PBEsol predicts that ReW7 (C2/m) has a density of states N(E) averaged over approximately E_F ± 0.2 eV of 0.599 states/eV per atom.
r2SCAN+rVV10 predicts that gallium(III) telluride (Ga2Te3) (R-3m) has a density of states N(E) averaged over approximately E_F ± 0.2 eV of 0.270 states/eV per atom.
r2SCAN gives In4N2PSb (Cm) a density of states N(E) averaged over approximately E_F ± 0.2 eV of 0.160 states/eV per atom.
optB88-vdW predicts that IrGe (Pnma) (-0.5% biaxial strain in the (001) plane) has a density of states N(E) averaged over approximately E_F ± 0.2 eV of 0.569 states/eV per atom, a ΔE vs. the undeformed cell of 0.744 meV atom⁻¹ and a ⟨σ_∥⟩ (tension positive) of -1.418 GPa.
PBEsol gives Ru3Ta (Pm-3m) a density of states N(E) averaged over approximately E_F ± 0.2 eV of 1.095 states/eV per atom, a mean carrier speed at the Fermi energy of 4.892 10⁵ m/s, a Voigt–Reuss–Hill shear modulus of 143.1 GPa, a Young's modulus (Voigt–Reuss–Hill average) of 371.7 GPa, an elastic stiffness constant C11 of 432.9 GPa and an elastic stiffness constant C12 of 244.1 GPa.
PBEsol predicts that ordered Hf0.25Ti0.75Si (Pm) has a density of states N(E) averaged over approximately E_F ± 0.2 eV of 0.287 states/eV per atom.
PBE gives SRO (SrRuO3) (Cmcm) a density of states N(E) averaged over approximately E_F ± 0.2 eV of 0.559 states/eV per atom.
PBEsol predicts that ordered Hf0.4Ti0.6N (R-3m) (+2.4% axial strain along [0001] at fixed cross-section) has a density of states N(E) averaged over approximately E_F ± 0.2 eV of 0.388 states/eV per atom, a ΔE vs. the undeformed cell of 8.491 meV atom⁻¹ and a σ_uniaxial (tensile > 0) of 11.14 GPa.
AM05 gives InSbSe2 (P3m1) (on the lattice of AuSbSe2) a density of states N(E) averaged over approximately E_F ± 0.2 eV of 0.797 states/eV per atom and a mean carrier speed at the Fermi energy of 3.001 10⁵ m/s.
MS2 gives NiW (R-3m) (on the lattice of NiFe) a density of states N(E) averaged over approximately E_F ± 0.2 eV of 0.824 states/eV per atom, a mean carrier speed at the Fermi energy of 5.536 10⁵ m/s and a maximum spin magnetic moment on a single atom of 0.000 μB.
r2SCAN gives Al2NiTi (I4/mmm) (ε_[001] = +3%, uniaxial) a density of states N(E) averaged over approximately E_F ± 0.2 eV of 0.523 states/eV per atom, a mean carrier speed at the Fermi energy of 3.457 10⁵ m/s, a spin polarisation near the Fermi level of 26.54 % and a maximum spin magnetic moment on a single atom of 1.137 μB.
PBE predicts that titanium disulfide (TiS2) (P-3m1) (+3% equibiaxial strain in (0001)) (remark: doubtful) has a density of states N(E) averaged over approximately E_F ± 0.2 eV of 0.144 states/eV per atom.